DFT results

La₄TiO₄Se₄ (C2/m), electrons as charge carriers by HSE06+SOC → largest ratio of power factor to scattering time at 300 K 16 ×10¹⁰ W/(m K² s), largest ratio of power factor to scattering time at 600 K 22 ×10¹⁰ W/(m K² s), largest ratio of power factor to scattering time at 900 K 24 ×10¹⁰ W/(m K² s)
half-Heusler HfIrSb (F-43m), at 600 K by DFT-r2SCAN → cubic anharmonic force as a percentage of the harmonic force at classical thermal displacements 17, 4ph percentage of the scattering rate of heat-carrying modes 12, 100 × κC/(κP + κC) 1
Rb₂Al₂Sb₂O₇ (P-3m1) by DFT-r2SCAN → atomic volume 18.1 Å^3/atom
AgInS2 (R-3m) by DFT-r2SCAN → first moment of the normalized silver partial phonon density of states 79 cm^-1, first moment of the normalized indium partial phonon density of states 118 cm^-1, first moment of the normalized sulfur partial phonon density of states 256 cm^-1
KYP4O12 (P21) by DFT-r2SCAN → index of refraction for b-polarized light 1.596, refractive index for light polarized at θ = 46° from z and φ = 0° from x 1.610, refractive index for light polarized at θ = 44° from z and φ = 180° from x 1.615
DyBi₂O₄Cl (P4/mmm), electrons as charge carriers by DFT-HSE06 → thermopower S with 1e+18 carriers/cm³ at 900 K -480 μV/K, thermopower S with 1e+19 carriers/cm³ at 900 K -286 μV/K, thermopower S with 1e+20 carriers/cm³ at 900 K -117 μV/K
YSnF₇ (P2₁/c) by DFT-r2SCAN → average on-site harmonic force constant for yttrium 257 N/m, average on-site harmonic force constant for tin 575 N/m, average on-site harmonic force constant for fluorine 133 N/m
9R-BaSiO₃, electrons as charge carriers by HSE06+SOC → thermopower S with 1e+18 carriers/cm³ at 600 K -477 μV/K, thermopower S with 1e+19 carriers/cm³ at 600 K -282 μV/K, thermopower S with 1e+20 carriers/cm³ at 600 K -114 μV/K
YScTeO₆ (P-31c) by DFT-r2SCAN → average on-site harmonic force constant for yttrium 177 N/m, average on-site harmonic force constant for scandium 275 N/m, average on-site harmonic force constant for tellurium 759 N/m, average on-site harmonic force constant for oxygen 221 N/m
gamma0-Li₂MgSiO₄, at 300 K by DFT-r2SCAN → a-axis κph within one 100 nm crystallite 7.2 W/m-K, phonon thermal conductivity in the b direction inside one 100 nm grain 6.0 W/m-K, κL along c in a single 100 nm grain 7.0 W/m-K
Mg2GeO4 (Imma) by DFT-r2SCAN → first moment of the normalized magnesium partial phonon density of states 360 cm^-1, first moment of the normalized germanium partial phonon density of states 275 cm^-1, first moment of the normalized oxygen partial phonon density of states 488 cm^-1
half-Heusler LiAlGe, at 300 K by DFT-r2SCAN → phonon frequency below which 50% of the heat is carried for a grain size of 100 nm 108 cm^-1, phonon frequency below which 90% of the heat is carried for a grain size of 100 nm 258 cm^-1
K2NiF4-type Rb₂MgF₄ (I4/mmm), hole-type charge carriers by r2SCAN+SOC (remark: The holes are so heavy that they may hop rather than move in bands, which the calculation assumes) → thermopower S with 1e+18 carriers/cm³ at 900 K 967 μV/K, thermopower S with 1e+19 carriers/cm³ at 900 K 769 μV/K, thermopower S with 1e+20 carriers/cm³ at 900 K 571 μV/K, thermopower S with 1e+21 carriers/cm³ at 900 K 373 μV/K
Cd₂ZnSe₃ (Imm2), at 300 K by r2SCAN+rVV10 → a-axis κph within one 100 nm crystallite 3.0 W/m-K, phonon thermal conductivity in the b direction inside one 100 nm grain 2.3 W/m-K, κL along c in a single 100 nm grain 2.4 W/m-K
C₄H₁₂O₁₄P₂Zn (P-1) by r2SCAN and r2SCAN+rVV10 → εs 4.6
orthorhombic Bi₂Se₃ (Pnma), hole-type charge carriers by r2SCAN+SOC (remark: The undoped crystal's own electrons and holes change the coefficient by 10 μV/K or more up to 10¹⁸ per cm³ at 600 K and up to 10¹⁹ at 900 K, and the second set's often at heavier doping and lower temperature too. Those values, of which some even have their sign reversed, hang on the gap, and on giving electrons and holes the same relaxation time. r2SCAN usually makes a gap too narrow. HSE06 gives these bands a gap of 0.99 eV) → largest ratio of power factor to scattering time at 300 K 10 ×10¹⁰ W/(m K² s), largest ratio of power factor to scattering time at 600 K 21 ×10¹⁰ W/(m K² s), largest ratio of power factor to scattering time at 900 K 29 ×10¹⁰ W/(m K² s)
Lu2(CN2)3 (R-3c), holes by HSE06+SOC → thermopower S with 1e+18 carriers/cm³ at 900 K 835 μV/K, thermopower S with 1e+19 carriers/cm³ at 900 K 637 μV/K, thermopower S with 1e+20 carriers/cm³ at 900 K 438 μV/K, thermopower S with 1e+21 carriers/cm³ at 900 K 240 μV/K
RbY(SeO₃)Cl₂ (P-1), electrons as charge carriers by r2SCAN+SOC (remark: The electrons are so heavy that they may hop rather than move in bands, which the calculation assumes) → thermopower S with 1e+18 carriers/cm³ at 600 K -796 μV/K, thermopower S with 1e+19 carriers/cm³ at 600 K -597 μV/K, thermopower S with 1e+20 carriers/cm³ at 600 K -398 μV/K, thermopower S with 1e+21 carriers/cm³ at 600 K -196 μV/K
Rh2O3 (Pbcn), electrons by HSE06+SOC → thermopower S with 1e+18 carriers/cm³ at 600 K -751 μV/K, thermopower S with 1e+19 carriers/cm³ at 600 K -553 μV/K, thermopower S with 1e+20 carriers/cm³ at 600 K -356 μV/K, thermopower S with 1e+21 carriers/cm³ at 600 K -173 μV/K
PdInTaO₆ (P4₂nm) by DFT-r2SCAN → square root of the per-axis mean-square displacement (MSD) of Pd at 0 K 0.028 Å, square root of the per-axis mean-square displacement (MSD) of In at 0 K 0.032 Å, square root of the per-axis mean-square displacement (MSD) of Ta at 0 K 0.027 Å, square root of the per-axis mean-square displacement (MSD) of O at 0 K 0.054 Å
RhTaO₄ (I4₁md), at 600 K by DFT-r2SCAN → lattice thermal conductivity (kL) 7.0 W/m-K, monoisotopic lattice thermal conductivity 7.0 W/m-K, phonon thermal conductivity for a grain size of 100 nm 4.8 W/m-K, lattice contribution to the thermal diffusivity 2.1 mm²/s, ρc_v 3.38 MJ/(m³ K), mode-heat-capacity-weighted average anharmonic linewidth as a percentage of frequency 2.5
ordered Ba₀.₅Sr₀.₅TiN₂ (P4mm), at 300 K by DFT-r2SCAN → κL along a 8.5 W/m-K, LTC along the b-axis 8.5 W/m-K, lattice thermal conductivity along the c axis 4.9 W/m-K
MgNiSiO₄ olivine, at 600 K by r2SCAN+U → median mean free path (MFP) of heat-conducting phonons 16 nm, median heat-carrier speed 4.2 km s⁻¹, median lifetime of heat-carrying phonons 3.7 ps
NaDyS₂ (R-3m), at 600 K by DFT-r2SCAN → median mean free path (MFP) of heat-conducting phonons 9.0 nm, median heat-carrier speed 2.3 km s⁻¹, median lifetime of heat-carrying phonons 3.9 ps